Crystal  Symmetry  Theory  Remark  Energy of mixing from Sr2Zn6In and Ba2Zn6In in the P-3m1 structure [meV/atom]
BaSrZn6In  P3m1  HSE06  doubtful: the cell and its end members may not have kept one structure  4.193